DFT results

Within HSE06 with spin–orbit coupling, electron carriers in SrNb₂O₃(PO₄)₂ in R3̄m, #166 is found to have a Seebeck coefficient at 900 K (doping 1e+18 per cm³) of -771 μV/K, a Seebeck coefficient at 900 K (doping 1e+19 per cm³) of -573 μV/K, a Seebeck coefficient at 900 K (doping 1e+20 per cm³) of -380 μV/K and a Seebeck coefficient at 900 K (doping 1e+21 per cm³) of -208 μV/K. Within r2SCAN with spin–orbit coupling, electron carriers in BaNb₂V₂O₁₁ (barium niobium vanadium oxide) in R3̄m, #166 is found to have a Seebeck coefficient at 900 K (doping 1e+18 per cm³) of -733 μV/K, a Seebeck coefficient at 900 K (doping 1e+19 per cm³) of -535 μV/K, a Seebeck coefficient at 900 K (doping 1e+20 per cm³) of -341 μV/K and a Seebeck coefficient at 900 K (doping 1e+21 per cm³) of -165 μV/K. Within HSE06 with spin–orbit coupling, p-type transport in Zn₇P₁₀ (zinc phosphide) in Fdd2, #43 is found to have a Seebeck coefficient at 900 K (doping 1e+18 per cm³) of 736 μV/K, a Seebeck coefficient at 900 K (doping 1e+19 per cm³) of 538 μV/K, a Seebeck coefficient at 900 K (doping 1e+20 per cm³) of 342 μV/K and a Seebeck coefficient at 900 K (doping 1e+21 per cm³) of 159 μV/K. P-type transport in ordered CuInSe₀.₅S₁.₅ in C2, #5 was studied in r2SCAN with spin–orbit coupling (remark: The undoped crystal's own electrons and holes change the coefficient by 10 μV/K or more up to 10¹⁹ per cm³ at 600 K and up to 10²⁰ at 900 K, and the second set's often at heavier doping and lower temperature too. Those values, of which some even have their sign reversed, hang on the gap, and on giving electrons and holes the same relaxation time. r2SCAN usually makes a gap too narrow. HSE06 gives these bands a gap of 1.09 eV), where its Seebeck coefficient at 900 K (doping 1e+18 per cm³) equals -110 μV/K, its Seebeck coefficient at 900 K (doping 1e+19 per cm³) equals 14 μV/K, its Seebeck coefficient at 900 K (doping 1e+20 per cm³) equals 331 μV/K and its Seebeck coefficient at 900 K (doping 1e+21 per cm³) equals 174 μV/K. Within HSE06 with spin–orbit coupling, electron carriers in orthorhombic trizirconium tetranitride is found to have a Seebeck coefficient at 900 K (doping 1e+18 per cm³) of -719 μV/K, a Seebeck coefficient at 900 K (doping 1e+19 per cm³) of -521 μV/K, a Seebeck coefficient at 900 K (doping 1e+20 per cm³) of -321 μV/K and a Seebeck coefficient at 900 K (doping 1e+21 per cm³) of -116 μV/K. Within r2SCAN with spin–orbit coupling, p-type transport in BaAgScSe₂S in Cmcm, #63 is found to have a Seebeck coefficient at 900 K (doping 1e+18 per cm³) of 632 μV/K, a Seebeck coefficient at 900 K (doping 1e+19 per cm³) of 437 μV/K, a Seebeck coefficient at 900 K (doping 1e+20 per cm³) of 252 μV/K and a Seebeck coefficient at 900 K (doping 1e+21 per cm³) of 114 μV/K. Electron carriers in ideal β-cristobalite silicon(IV) oxide was studied in r2SCAN with spin–orbit coupling, where its Seebeck coefficient at 900 K (doping 1e+18 per cm³) equals -572 μV/K, its Seebeck coefficient at 900 K (doping 1e+19 per cm³) equals -375 μV/K and its Seebeck coefficient at 900 K (doping 1e+20 per cm³) equals -187 μV/K. Within r2SCAN with spin–orbit coupling, electrons in BaGe2F6 in C2/c is found to have a Seebeck coefficient at 900 K (doping 1e+18 per cm³) of -793 μV/K, a Seebeck coefficient at 900 K (doping 1e+19 per cm³) of -595 μV/K, a Seebeck coefficient at 900 K (doping 1e+20 per cm³) of -396 μV/K and a Seebeck coefficient at 900 K (doping 1e+21 per cm³) of -196 μV/K. Within r2SCAN with spin–orbit coupling, electron carriers in ordered BeGeAs₁.₅P₀.₅ in C2, #5 (remark: The undoped crystal's own electrons and holes change the coefficient by 10 μV/K or more up to 10¹⁸ per cm³ at 900 K, and the second set's often at heavier doping and lower temperature too. Those values hang on the gap, and on giving electrons and holes the same relaxation time. r2SCAN usually makes a gap too narrow. HSE06 gives these bands a gap of 1.24 eV) is found to have a Seebeck coefficient at 900 K (doping 1e+18 per cm³) of -495 μV/K, a Seebeck coefficient at 900 K (doping 1e+19 per cm³) of -405 μV/K, a Seebeck coefficient at 900 K (doping 1e+20 per cm³) of -226 μV/K and a Seebeck coefficient at 900 K (doping 1e+21 per cm³) of -117 μV/K. Within r2SCAN with spin–orbit coupling, holes in Sr8PtSi2O14 in C2 (remark: The holes are so heavy that they may hop rather than move in bands, which the calculation assumes) is found to have a Seebeck coefficient at 900 K (doping 1e+18 per cm³) of 742 μV/K, a Seebeck coefficient at 900 K (doping 1e+19 per cm³) of 543 μV/K, a Seebeck coefficient at 900 K (doping 1e+20 per cm³) of 343 μV/K and a Seebeck coefficient at 900 K (doping 1e+21 per cm³) of 130 μV/K. Within r2SCAN with spin–orbit coupling, p-type transport in Zn₂SiSe₄ in I4̄2m, #121 is found to have a Seebeck coefficient at 900 K (doping 1e+18 per cm³) of 808 μV/K, a Seebeck coefficient at 900 K (doping 1e+19 per cm³) of 610 μV/K, a Seebeck coefficient at 900 K (doping 1e+20 per cm³) of 412 μV/K and a Seebeck coefficient at 900 K (doping 1e+21 per cm³) of 215 μV/K. Within HSE06 with spin–orbit coupling, p-type transport in Cs₂SiS₃ in C2/m, #12 (remark: The holes are so heavy that they may hop rather than move in bands, which the calculation assumes) is found to have a Seebeck coefficient at 900 K (doping 1e+18 per cm³) of 803 μV/K, a Seebeck coefficient at 900 K (doping 1e+19 per cm³) of 604 μV/K, a Seebeck coefficient at 900 K (doping 1e+20 per cm³) of 406 μV/K and a Seebeck coefficient at 900 K (doping 1e+21 per cm³) of 208 μV/K. Electron carriers in ErHCl in R3̄m, #166 was studied in r2SCAN with spin–orbit coupling (remark: The undoped crystal's own electrons and holes change the coefficient by 10 μV/K or more up to 10²¹ per cm³ at 300 K, up to 10²¹ at 600 K and up to 10²¹ at 900 K, and the second set's often at heavier doping and lower temperature too. Those values hang on the overlap, and on giving electrons and holes the same relaxation time. r2SCAN can close a real gap. In the DFT code and without spin-orbit coupling, HSE06 gives these bands no gap), where its Seebeck coefficient at 900 K (doping 1e+18 per cm³) equals -36 μV/K, its Seebeck coefficient at 900 K (doping 1e+19 per cm³) equals -36 μV/K, its Seebeck coefficient at 900 K (doping 1e+20 per cm³) equals -39 μV/K and its Seebeck coefficient at 900 K (doping 1e+21 per cm³) equals -48 μV/K. Electron carriers in BaPt₄As₆ (barium platinum arsenide) in C2/c, #15 was studied in HSE06 with spin–orbit coupling, where its Seebeck coefficient at 900 K (doping 1e+18 per cm³) equals -228 μV/K, its Seebeck coefficient at 900 K (doping 1e+19 per cm³) equals -345 μV/K, its Seebeck coefficient at 900 K (doping 1e+20 per cm³) equals -176 μV/K and its Seebeck coefficient at 900 K (doping 1e+21 per cm³) equals -63 μV/K. Within r2SCAN with spin–orbit coupling, p-type transport in Li₂CdSiO₄ in Pmn2₁, #31 is found to have a Seebeck coefficient at 900 K (doping 1e+18 per cm³) of 848 μV/K, a Seebeck coefficient at 900 K (doping 1e+19 per cm³) of 650 μV/K, a Seebeck coefficient at 900 K (doping 1e+20 per cm³) of 452 μV/K and a Seebeck coefficient at 900 K (doping 1e+21 per cm³) of 254 μV/K. Within HSE06 with spin–orbit coupling, electrons in TlVO2(SO4)·3H2O in P21 is found to have a Seebeck coefficient at 900 K (doping 1e+18 per cm³) of -797 μV/K, a Seebeck coefficient at 900 K (doping 1e+19 per cm³) of -598 μV/K, a Seebeck coefficient at 900 K (doping 1e+20 per cm³) of -400 μV/K and a Seebeck coefficient at 900 K (doping 1e+21 per cm³) of -196 μV/K. Within HSE06 with spin–orbit coupling, p-type transport in Pt₉Cu₃B₅ (platinum copper boride) in P6̄2m, #189 is found to have a Seebeck coefficient at 900 K (doping 1e+18 per cm³) of -23 μV/K, a Seebeck coefficient at 900 K (doping 1e+19 per cm³) of -23 μV/K, a Seebeck coefficient at 900 K (doping 1e+20 per cm³) of -23 μV/K and a Seebeck coefficient at 900 K (doping 1e+21 per cm³) of -21 μV/K. Within r2SCAN with spin–orbit coupling, p-type transport in RbPbPS₄ in P2₁2₁2₁, #19 is found to have a Seebeck coefficient at 900 K (doping 1e+18 per cm³) of 816 μV/K, a Seebeck coefficient at 900 K (doping 1e+19 per cm³) of 618 μV/K, a Seebeck coefficient at 900 K (doping 1e+20 per cm³) of 419 μV/K and a Seebeck coefficient at 900 K (doping 1e+21 per cm³) of 221 μV/K. Within HSE06 with spin–orbit coupling, electron carriers in α-titanium aluminium carbide 312 is found to have a Seebeck coefficient at 900 K (doping 1e+18 per cm³) of 12 μV/K, a Seebeck coefficient at 900 K (doping 1e+19 per cm³) of 12 μV/K, a Seebeck coefficient at 900 K (doping 1e+20 per cm³) of 11 μV/K and a Seebeck coefficient at 900 K (doping 1e+21 per cm³) of 7 μV/K. P-type transport in LaIrGe₃ (lanthanum iridium germanide) in I4mm, #107 was studied in HSE06 with spin–orbit coupling, where its Seebeck coefficient at 900 K (doping 1e+18 per cm³) equals 2 μV/K, its Seebeck coefficient at 900 K (doping 1e+19 per cm³) equals 2 μV/K, its Seebeck coefficient at 900 K (doping 1e+20 per cm³) equals 2 μV/K and its Seebeck coefficient at 900 K (doping 1e+21 per cm³) equals 3 μV/K. P-type transport in ordered Mg₀.₂₅Cd₀.₂₅Zn₀.₅O in I4̄2m, #121 was studied in r2SCAN with spin–orbit coupling, where its Seebeck coefficient at 900 K (doping 1e+18 per cm³) equals 814 μV/K, its Seebeck coefficient at 900 K (doping 1e+19 per cm³) equals 625 μV/K, its Seebeck coefficient at 900 K (doping 1e+20 per cm³) equals 428 μV/K and its Seebeck coefficient at 900 K (doping 1e+21 per cm³) equals 241 μV/K. P-type transport in CeHf₃O₈ (cerium hafnium oxide) in P1, #1 was studied in r2SCAN with spin–orbit coupling, where its Seebeck coefficient at 900 K (doping 1e+18 per cm³) equals 827 μV/K, its Seebeck coefficient at 900 K (doping 1e+19 per cm³) equals 629 μV/K, its Seebeck coefficient at 900 K (doping 1e+20 per cm³) equals 431 μV/K and its Seebeck coefficient at 900 K (doping 1e+21 per cm³) equals 240 μV/K. Electron carriers in SrHfV₂O₈ (strontium hafnium vanadium oxide) in C2/m, #12 was studied in HSE06 with spin–orbit coupling, where its Seebeck coefficient at 900 K (doping 1e+18 per cm³) equals -676 μV/K, its Seebeck coefficient at 900 K (doping 1e+19 per cm³) equals -478 μV/K, its Seebeck coefficient at 900 K (doping 1e+20 per cm³) equals -282 μV/K and its Seebeck coefficient at 900 K (doping 1e+21 per cm³) equals -102 μV/K. Electron carriers in ZrSnO₄ (zirconium tin oxide) in C2/c, #15 was studied in r2SCAN with spin–orbit coupling, where its Seebeck coefficient at 900 K (doping 1e+18 per cm³) equals -714 μV/K, its Seebeck coefficient at 900 K (doping 1e+19 per cm³) equals -516 μV/K, its Seebeck coefficient at 900 K (doping 1e+20 per cm³) equals -323 μV/K and its Seebeck coefficient at 900 K (doping 1e+21 per cm³) equals -151 μV/K.